First-principles data

Within r2SCAN, Fe2AsS3 (#6) is found to have a largest sphere-integrated spin magnetic moment of 1.00 μB. Within r2SCAN, Ni2RhPd (Pmmm) is found to have a ħω_p (intraband, unscreened) of 6.39 eV, a minimum unscreened ħω_p over polarizations of 5.89 eV, a localized surface plasmon resonance quality factor −ε1/ε2 at 633 nm of 0.84, a solar absorptance αs (opaque) of 25 %, a daylight transmittance of a 10 nm film of 18 % and an energy width ΔE of the hyperbolic window of 0.00 eV. Nb5GaAs2 (#140) was studied in r2SCAN, where its mean Nb Bader volume equals 15.4 Å^3, its mean Ga Bader volume equals 16.1 Å^3 and its mean As Bader volume equals 19.6 Å^3. Y2Ir3AuGa4 (#115) was studied in r2SCAN, where its imaginary part of the interband dielectric function at 0.5 eV equals 88, its imaginary part of the interband dielectric function at 0.75 eV equals 51, its imaginary part of the interband dielectric function at 1 eV equals 33, its imaginary part of the interband dielectric function at 1.25 eV equals 29, its imaginary part of the interband dielectric function at 1.5 eV equals 24 and its imaginary part of the interband dielectric function at 2 eV equals 16. Within r2SCAN, La8Ga2Ge (#12) is found to have an EFG tensor eigenvalue Vzz for Ga of -2.78 ×10²¹ V/m², an electric field gradient asymmetry η at the gallium nucleus of 0.26, a magnitude of e²qQ/h at the Ga site of 11.5 MHz, a highest-frequency Ga NQR line of 5.81 MHz, an EFG tensor eigenvalue Vzz for Ge of 4.92 ×10²¹ V/m² and an electric field gradient asymmetry η at the germanium nucleus of 0.15. Within r2SCAN, YGa2 (#141) is found to have an abs. cross section per particle volume (small sphere in water, 400–700 nm) of 13 μm²/μm³ and an abs. cross section per particle volume (small sphere in water, 700–1350 nm) of 9.2 μm²/μm³. Ca3CoIn3Sn2 (#189) was studied in r2SCAN, where its E_f equals -0.43 eV per atom. Ti3InO (Imma) was studied in r2SCAN, where its Fermi-level density of states equals 0.39 per eV per atom. Within r2SCAN, Fr2RbZnF6 (Fm-3m) is found to have a magnetic polarization J of 0.059 T and a spin polarization of the density of states at the Fermi level of -100 %. Within r2SCAN, AgIn5O8 (#216) is found to have a compression modulus of 142 GPa. MgGaON (#29) was studied in r2SCAN, where its band-gap shift per unit pressure equals 34.8 meV/GPa, its calculated volume deformation potential of the band gap aV equals -5.36 eV, its calculated direct-gap volume deformation potential aV equals -5.48 eV and its bulk modulus under hydrostatic loading equals 154 GPa. Within r2SCAN, Zr3AgN (Cmcm) is found to have an intensity reflection coefficient at 450 nm of 45 %, an intensity reflection coefficient at 550 nm of 56 %, an intensity reflection coefficient at 633 nm of 56 % and an intensity reflection coefficient at 650 nm of 56 %.